First-principles data

Q: What does rev-vdW-DF2//r2SCAN+rVV10 give for the reaction Si(OH)(OtBu)3 → Si(OH)(OtBu)2* + OtBu* (Si(OH)(OtBu)3 = tris(tert-butoxy)(hydroxy)silane) on bare W(110) surface (slab cell with a surface area of 1.13 nm²) (remark: r2SCAN+rVV10 missed its lab check on barriers; crowded by its periodic images)?
A: The transition-state level, with the zero of energy at the separated reactants is -1.49 eV.

Q: What does ωB97M-V//r2SCAN+rVV10 give for the reaction Al(NMe2)* + F* + Ga(NMe2)3(g) → Al(NMe2)2* + GaF(NMe2)2(g) at a top Al atom (originally bonded to 4 F and 2 O) on amorphous AlOF (in a rebuilt form of the surface, 1.39 nm² cell) (remark: not checked against measurements; one site of one small amorphous model)?
A: The reaction energy of the ligand's uptake is 0.10 eV.

Task: estimate the r2SCAN+rVV10 result for polar orthorhombic (Pca21) ZrO$_{2}$ with Sr on 3.12% of the cation sites and compensating vacancies on 1.56% of the O sites (coherent with the (001) plane of the polar phase at +1% biaxial strain, in its own most stable orientation, one SQS supercell (Zr$_{31}$SrO$_{63}$)).
Answer: Q$_{Bader}$(Sr), mean 1.59 e, Q$_{Bader}$(Zr), mean 2.69 e and Q$_{Bader}$(O), mean -1.35 e

Task: estimate the RPBE//rev-vdW-DF2 result for H$_{2}$(ads) → 2 H(ads) on Mo(110) with 10.7 preadsorbed F atoms per nm² (lateral cell area: 1.12 nm²) (remark: an adsorbed state may be short-lived; the layer has a lower arrangement that the search missed).
Answer: E$_{a}$ from the adsorbed reactant 0.37 eV

Q: What does LAK + Landauer transport give for Mg at the Σ3 (112)[1-10] symmetric tilt grain boundary in fcc Al (substituting for Al, 1.28 solute atoms per nm²) (remark: the same calculation in r2SCAN missed its lab check on pure metals' clean boundaries; the solute changed the boundary's structure; may not be converged)?
A: The excess specific resistance relative to the clean boundary is -0.010 fΩ m², the area-normalized resistance is 0.341 fΩ m², the mean electron reflectance is 32.1 % and the G/A (Landauer) is 0.9426 ×10¹⁵ S/m².

Task: estimate the r2SCAN+rVV10 result for the reaction In(Me2amd)3* + 3 H* (on O) → In vacancy holding 3 H + In(Me2amd)3(g) (Me2amd = N,N'-dimethylacetamidinate) at a top In atom (originally bonded to 5 O) on adsorbate-free In$_{2}$O$_{3}$(111) (bixbyite) (A = 1.78 nm² per surface cell) (remark: not checked against measurements; a state may be metastable).
Answer: etch product desorption energy 3.46 eV

Q: What does r2SCAN+rVV10 give for a freestanding (11-20)-oriented film of wurtzite AlN (P63mc, 16 cation layers thick) (clean surface) (remark: the same calculation in HSE06 missed its lab check; the k-mesh can miss a band edge)?
A: The ionization energy from the bulk VBM averaged over both surfaces is 6.22 eV.

Task: estimate the r2SCAN on r2SCAN+rVV10 geometries result for a surface Si atom (bonded to 3 O, and to F of the adsorbate; 1.2 Å below the adsorbate-free surface's top heavy atom) beside reacted hexafluorobutadiene (split into C5H3F5 (with CH3 from the slab, with no bond to the surface) and F (on Si)) on a-SiO$_{2}$ (4.1 Si-CH$_{3}$/nm²) (adsorbate coverage of 0.69 per nm²) (remark: one small patch, and a learned potential made the glass; other products may be lower).
Answer: initial-state Bader charge of Si (no core hole) 3.23 e and final-state partial charge on Si from Bader analysis, including the charge of the core hole 3.50 e

Q: What does r2SCAN ΔSCF on HSE06 geometries give for an added O atom (bonded to 1 H at 0.97 Å and 1 Si at 1.63 Å with an angle of 120°; 0.3 Å into the amorphous Si4O5N2 from the interface) at a Si dangling bond (backed by three Si, a model of the Pb1 centre) with added OH (charge 0; 0.1 Å into the amorphous Si4O5N2 from the interface) in a stack of Si$_{4}$O$_{5}$N$_{2}$ film on the Si(001) substrate (remark: atoms' shifts narrowly missed their lab check; one small model of the interface)?
A: The O 1s core-level shift with respect to the mean binding energy in the interior of a-Si$_{4}$O$_{5}$N$_{2}$ without the defect is -1.35 eV.

Q: What does ωB97M-V//ωB97X-D3(BJ) give for SnFI$_{3}$⁻(g) → SnI$_{3}$⁻(g) + F(g) (remark: not checked against measurements)?
A: The dissociation energy D_0 is 3.30 eV.

Q: What does r²SCAN give for S substituting for Al at the coincidence interface of Al3Sc(111) with Si-terminated 3C-SiC(111) (substituting for Al 1.2 Å from the interface plane, one solute atom per 1.16 nm², matched at 4:13 surface cells, rotated by 13.9°, SiC strained by 4.1% and 4.1%) (remark: not checked against measurements; an idealized interface, with no sites tried inside the SiC)?
A: The energy change on moving the solute from a substitutional site in bulk Al$_{3}$Sc to the segregation site is -1.26 eV.

Q: What does r²SCAN give for a Ga atom (neighbours O at 1.88, 1.92, 1.97 and 2.05 Å; H at 1.63 Å; nearest metal Zn at 2.97 Å; 1.63 Å from the defect) at an O vacancy holding one H (charge -1; as H on metal; the missing O was bonded to 2 Ga and 1 Zn; nearest metals In at 2.0 Å, In at 2.1 Å, In at 2.4 Å, Ga at 2.8 Å and Ga at 3.5 Å) in a-InGaZnO$_{4}$ (remark: not checked against measurements; a learned potential made the glass; it may ionize in a larger cell; metals trap two of the electrons, and in HSE06 such forms are almost never as stable as charge +1; without the cell's charged background, about 0.2 eV higher per unit of positive charge; with the core hole its sign may differ)?
A: The Ga 1s binding energy shift in the initial-state approximation, relative to the Ga mean in the pristine film is -0.28 eV and the initial-state Ga 1s core-level binding energy shift relative to the same atom in the defect-free structure is 0.09 eV.

Q: What does GGA-PBEsol give for the silicon adatom on the silicon-terminated (10-12) face of C40-phase NbSi$_{2}$ (most stable termination, unreconstructed) (remark: the same calculation in r2SCAN missed its lab check on pure metals' adatoms; this ideal face wouldn't be stable in equilibrium)?
A: The migration barrier along [010] is 0.58 eV, the E$_{m}$ along [010] (from the lowest metastable state on the path) is 0.45 eV, the migration barrier perpendicular to [010] is 0.80 eV and the migration barrier across [010] relative to the lowest metastable state on the path is 0.80 eV.

Task: estimate the r²SCAN result for a Zn atom (bonded to 4 O at 1.91 to 2.06 Å) in amorphous multicomponent oxide with In, Ga and Zn cations in a mole ratio of 4:1:1 (no defects, quench #1) (remark: such values missed their lab check; a learned potential made the glass; the sign means little, as η is near 1).
Answer: C_Q (e²qQ/h) of ⁶⁷Zn -23.9 MHz and electric field gradient asymmetry parameter 0.98

Q: What does PBEsol (partly with r2SCAN force constants) + T-matrix and Boltzmann transport give for C$_\text{Al}$ in AlAs (charge state -1, free-carrier scattering neglected, defect concentration 1 × 10²⁰ cm⁻³) (remark: the same calculation in r2SCAN missed its lab check on dopants that give free carriers; from a small supercell, whose images affect the defect strongly)?
A: The average mass-only phonon-defect scattering rate at 0.5 THz is 0.00078 ns⁻¹, the average mass-only phonon-defect scattering rate at 1 THz is 0.014 ns⁻¹, the average mass-only phonon-defect scattering rate at 1.5 THz is 0.088 ns⁻¹, the average mass-only phonon-defect scattering rate at 2 THz is 0.47 ns⁻¹, the average mass-only phonon-defect scattering rate at 3 THz is 3.9 ns⁻¹ and the average mass-only phonon-defect scattering rate at 4 THz is 4.8 ns⁻¹.

Task: estimate the r2SCAN ΔSCF on r2SCAN+rVV10 geometries result for a surface Si atom (bonded to 3 Si, and to N of the adsorbate; 0.2 Å below the adsorbate-free surface's top heavy atom) beside reacted SiMe3(NHSiMe3) (split into C3H9Si (on Si) and C3H10NSi (on Si)) on bare (100)-oriented silicon surface with asymmetric dimers in a primitive (2×2) pattern (adsorbate coverage of 0.85 per nm²) (remark: its lab check passed, but had no case like this; other products may be lower).
Answer: Si 2p3/2 BE (vs. E$_{vac}$ of the adsorbate-free surface, one-point calibration to experiment) 104.74 eV, silicon 2p3/2 core-electron binding energy shift (ΔCEBE) from the same level in the substrate 0.50 eV, Si 2p3/2 XPS shift due to initial-state effects, measured from the substrate's own peak 0.22 eV and final-state relaxation term in BE(Si 2p3/2) − BE(substrate Si 2p3/2) 0.28 eV